| compound | space group | functional | result |
|---|---|---|---|
| Mg₂Pt₃In | P3̄m1 | r²SCAN | avg. Bader vol. (Mg) 5.2 Å³; avg. Bader vol. (Pt) 24.3 Å³; avg. Bader vol. (In) 14.5 Å³ |
| CuAl5Se8 | P-42m | r²SCAN | avg. Bader vol. (Cu) 15.4 Å³; avg. Bader vol. (Al) 6.5 Å³; avg. Bader vol. (Se) 35.7 Å³ |
| Mg₂Pt₉Cu | P4/mmm | r²SCAN | avg. Bader vol. (Mg) 4.9 Å³; avg. Bader vol. (Pt) 17.7 Å³; avg. Bader vol. (Cu) 10.0 Å³ |
| WNi₉Zn₂ | P4/mmm | r²SCAN | avg. Bader vol. (W) 13.1 Å³; avg. Bader vol. (Ni) 11.1 Å³; avg. Bader vol. (Zn) 10.6 Å³ |